DFT results

We ran r2SCAN+rVV10 with HSE06 band edges on SnSe(010) (Cmcm) grown on SrIn2P2(0001), fit 2 and found that its valence band lineup (SnSe measured from SrIn2P2) is -0.317 eV and its conduction band lineup (SnSe measured from SrIn2P2) is -0.830 eV.
When a TaS3(10-1)/Cu(111) junction is calculated with r2SCAN+rVV10, the W_sep is 0.912 J m-2, the shortest nearest-neighbor distance across the interface is 2.20 Å and the Φ(TaS3) − Φ(Cu) is -0.0561 eV.
When a ZnO(10-10)/SiC(111)B (F-43m) junction is calculated with r2SCAN+rVV10, the W_sep is 3.58 J m-2, the shortest nearest-neighbor distance across the interface is 1.66 Å and the interface dipole potential step ΔV is -0.921 eV.
We ran r2SCAN+rVV10 on the TiO2(001) (anatase type)/Co(0001) interface (remark: this method failed a lab check: a work of adhesion's change between two substrates) and found that its W_sep is 1.46 J m-2, its work of adhesion Wad (at most 2γ_metal) is 1.46 J m-2 and its Young–Dupré contact angle is 115 degrees.
We ran r2SCAN with hybrid band edges on TixHf1−xO2 (x = 0.7) deposited on 4H-SiC (remark: a learned potential made the glass; this method failed a lab check: barrier for electrons) and found that its CBO (Ti0.7Hf0.3O2 minus 4H-SiC) is -0.222 eV.
When Sr2NBr(10-14) grown on Ge(110) is calculated with r2SCAN+rVV10 with HSE06 band edges, the valence band lineup (Sr2NBr measured from Ge) is -1.80 eV and the conduction band lineup (Sr2NBr measured from Ge) is 0.411 eV.
We ran r²SCAN on the (111) surface of LaPtGe2 (Cmcm) and found that its workfunction is 4.0 eV.
When a tetragonal MoO2(001)/Sr4P2O(001) junction is calculated with r2SCAN+rVV10, the shortest nearest-neighbor distance across the interface is 2.39 Å and the interface dipole potential step ΔV is 1.96 eV.
When KGa3(112) grown on Si(100) is calculated with r2SCAN+rVV10 with HSE06 band edges, the valence band lineup (KGa3 measured from Si) is 0.354 eV and the conduction band lineup (KGa3 measured from Si) is -0.242 eV.
When Fddd TiGe2(010) on R-3m Bi(01-12), fit 2 is calculated with r2SCAN+rVV10, the W_sep is 0.881 J m-2, the shortest nearest-neighbor distance across the interface is 2.78 Å and the Φ(TiGe2) − Φ(Bi) is 0.584 eV.
We ran r2SCAN+rVV10 on Fm-3m Au(110) on P-4m2 InGaP2(100) [zincblende (110)] and found that its shortest nearest-neighbor distance across the interface is 2.35 Å and its interface dipole potential step ΔV is 0.418 eV.
When a ScRh3(100)/KF(100) junction is calculated with r2SCAN+rVV10 (remark: this method failed a lab check: work of separation), the W_sep is 0.884 J m-2.